Calculated properties

HSE06 predicts that LiSrAs (No. 129) (using the LiSrP cell parameters) has a calculated Eg (direct) of 1.276 eV.